First-principles data

Compound  Symmetry  System  Functional  Remark  Cell volume per atom [Å3/atom]
TiBr2Cl  Ama2  -  rVV10  -  26.7
monoclinic AgGe₂Te₃  C2/c, No. 15  +2% biaxial strain in the (010) plane  DFT-PBEsol  -  25.2
hexagonal Ti₂Ta  P6₃/mmc, No. 194  -  MACE-MPA-0 (machine-learned potential)  doubtful: it relaxed to a cell whose proportions differ from the given one's by over 8%  17.2
trigonal Rh₂SrO₆  P-31m, No. 162  -  DFT-r2SCAN  -  13.9
BaPt2As  I-42d  -  DFT-PBEsol  -  27.0
monoclinic Sr₆TeS₄Se  C2/m, No. 12  at 1.5 GPa  DFT-r2SCAN  -  29.0
hexagonal Pt₄UB  P6/mmm, No. 191  +1% biaxial strain in the (11-20) plane  DFT-PBEsol  -  16.0
tetragonal Ni₃Pt₄Co  I4/mmm, No. 139  at 4.5 GPa  EAM (force field)  -  12.4
wolframite-type NiMoO4  P2/c  -  SevenNet-l3i5 (machine-learned potential)  -  11.1
hexagonal Ir₆FeTi  P-6m2, No. 187  -  SevenNet-0 (machine-learned potential)  not the ground state  14.1
tetragonal Fe₄Pd₃Pt  I4/mmm, No. 139  spins alternating (001) planes  DFT-PBEsol  -  13.2
rhombohedral AlNiLa₂O₆  R-3, No. 148  -  DFT-r2SCAN  -  11.1